With PBEsol ΔSCF on r2SCAN+rVV10 geometries, we obtain for an Al atom (bonded to F and 2 C, and to O of the surface) of intact adsorbed AlMe2F on α-cristobalite SiO2(101) with 4.9 single silanols per nm² (coverage 0.61 per nm²) (remark: not checked against measurements) a core-level Al 2p3/2 binding-energy shift (relative to Al bonded to F and 2 C in gaseous AlMe2F) of -1.21 eV.

With LAK on r2SCAN geometries, we obtain for an O atom (bonded to 3 In and 1 Zn; 2.58 Å from the defect) at interstitial H (charge -1; as a hydroxyl; nearest metals Zn at 2.4 Å, Zn at 2.5 Å, In at 2.5 Å, In at 2.9 Å and In at 3.3 Å) in amorphous In-Ga-Zn oxide (In:Ga:Zn = 5:1:3) (remark: such values missed their lab check; a learned potential made the glass; it may ionize in a larger cell; metals trap two of the electrons, and in HSE06 such forms are almost never as stable as charge +1; includes a lasting rearrangement of the glass) a ¹⁷O C_Q of -1.53 MHz.

With rev-vdW-DF2//r2SCAN+rVV10, we obtain for the reaction Ru(EtCp)(NC4H4) → Ru(NC4H4)* + EtCp* (Ru(EtCp)(NC4H4) = (ethylcyclopentadienyl)(pyrrolyl)ruthenium) on hydroxylated m-ZrO2(-111) surface (4.5 bridging OH/nm²) (1.33 nm² cell) (remark: r2SCAN+rVV10 missed its lab check on barriers) a reaction barrier from the adsorbed state of 3.01 eV and a transition-state energy referenced to the reactants at infinite separation of 1.58 eV.

Calculations on the reaction AsH2C(CH3)3(g) → AsHC(CH3)3* + H* (dissociative adsorption) at two neighbouring rebonded atoms at a step's foot (bare Si and bare Si) on Si(001)-(2×1):H surface with SB steps of the rebonded type, bare only at the reaction site (4.73 nm² cell) with r2SCAN+rVV10 yield a R(As-Si) in the transition-state geometry, new bond of 2.36 angstrom, a R(H-Si) in the transition-state geometry, new bond of 2.24 angstrom, a d(As–H) at the TS (bond cleaved) of 1.59 angstrom and a lower bound on the imaginary frequency of the transition state of 95 1/cm.

With r2SCAN, we obtain for substitutional carbon on the oxygen site in an orthorhombic Hf0.5Zr0.5O2 capacitor with TiN(111) top and bottom electrodes (1.4 Å from the electrode's outer plane at interface 1, at a site bonded to 3 Ti + 1 Zr, 6.3×10¹³ per cm²) (remark: one site in one model; the defect moves or rebonds away from this site; not checked against measurements) a ΔE_form (Fermi level of the electrode, bulk graphite and O2 molecule references) of 3.64 eV.

Calculations on Mo_Al at the (112) APB in Ni-Al compound NiAl (space group Pm-3m) (with a shift of 1/2[11-1]) with r2SCAN yield a net atomic charge of Mo from Bader analysis, site nearest the fault plane of -0.34 e, a nearest-neighbor distance of Mo on the site nearest the fault plane of 2.459 angstrom, a Bader charge of Mo far from the fault of 0.47 e, a nearest-neighbor distance of Mo far from the fault of 2.492 angstrom and a relaxation volume far from the fault of 4.6 Å3.

With RPBE//rev-vdW-DF2, we obtain for the reaction Ir(acac)* → Ir* + acac* on Ir(211) (acac: acetylacetonate) (remark: this method puts whole depositions too far uphill) an energy change of the surface reaction, each species adsorbed on its own of -0.21 eV.

With r2SCAN+rVV10, we obtain for tetrakis(dimethylamido)hafnium adsorbed on a full inhibitor layer of butanethiol (bound by BuSH + OH* → C4H9S* + H2O; 2.7 per nm²) on a-TiO2 (4.1 OH/nm²) (1.46 nm² cell) (remark: one patch of a glass that a learned potential made) a d(Hf_mol···S_inh), shortest of 2.72 angstrom, a closest approach of the molecule's N to any surface Ti atom of 2.13 angstrom, a vertical distance of the precursor's Hf above the undisturbed layer's highest heavy atom of -1.0 angstrom and a net QTAIM (Bader) charge of the adsorbed species of 0.14 e.

Calculations on the reaction OH* + AcOH → OAc* + H2O (AcOH = acetic acid) on a-Al2O3 (7.2 OH/nm²) (1.11 nm² cell) with rev-vdW-DF2//r2SCAN+rVV10 (remark: not checked against measurements; one patch of a glass that a learned potential made; the slab has a lower form) yield an energy change of reaction from isolated reactants to adsorbed products of -0.88 eV.

Calculations on the reaction [C4H7O]* + MoF6 → F* + [C4H7O]MoF5* at a full inhibitor layer of butanal (bound by butanal → C4H7O* + ½ H2; 5.6 per nm²), less one molecule per cell, on bare TiN(100) (1.78 nm² cell) with r2SCAN+rVV10 (remark: not checked against measurements; a lower path may exist; from a constrained structure, not a true saddle; the top may be a constrained point on the way into the layer) yield a transition-state energy referenced to the reactants at infinite separation of -1.41 eV.

With HSE06, we obtain for an Al atom (bonded to 4 O at 1.72 to 1.77 Å; 5.5 Å into the amorphous Al2O3 from the interface) in a stack of amorphous Al2O3 on amorphous InGaZnO4 (remark: one small model of the interface) a net charge on Al from ground-state IAO population analysis of 1.38 e.

Calculations on an In atom (neighbours O at 2.03, 2.17, 2.20, 2.28 and 2.42 Å; H at 1.80 Å; nearest metal Ga at 2.96 Å; 1.8 Å from the defect) at interstitial H (charge -1; as H on metal; nearest metals In at 1.8 Å, Zn at 1.9 Å, Zn at 2.1 Å, Zn at 2.3 Å and In at 3.2 Å) in a-InGaZnO4 cooled at a rate of 3 × 10¹² K/s with r2SCAN (remark: such values missed their lab check, which had only other elements; a learned potential made the glass; usually not the lowest form at this charge; includes a lasting rearrangement of the glass) yield a ¹¹⁵In quadrupole coupling C_Q (eQV_zz/h) of -363 MHz and a quadrupole asymmetry parameter η of 0.61.

With ωB97X-D3(BJ), we obtain for the gas-phase reaction between Ti(CH3)Cl3 and SiH2 yielding the insertion product Ti(SiH2Cl)(CH3)Cl2 an entropy of reaction at 298 K and 1 bar of -140.5 J/(mol K) and a ZPE correction to ΔH_rxn of 13.2 kJ mol⁻¹.

With r2SCAN, we obtain for O_i in a-In-Ga-Zn-O (In:Ga:Zn = 4:2:3) (charge -2, as an oxide ion, with O bonded to Zn at 1.88 Å, In at 2.10 Å, In at 2.18 Å) (remark: a learned potential made the glass) an ω_max of the defect (harmonic, host fixed) of 600 1/cm and a net Bader charge of that oxygen atom of -1.28 e.

With PBEsol, we obtain for the La-Ir compound La2Ir7 (space group R-3m) (r2SCAN structure) a Fermi velocity averaged over the Fermi surface of 2.67 ×10⁵ m/s.

Calculations on the gas-phase dissociative electron attachment e⁻ + CuCp(NH3) → CuCp⁻ + NH3 with B2GP-PLYP-D3(BJ)//ωB97X-D3(BJ) (remark: not checked against measurements; a structure keeps a stray imaginary mode) yield a thermochemical threshold at 0 K of 0.72 eV.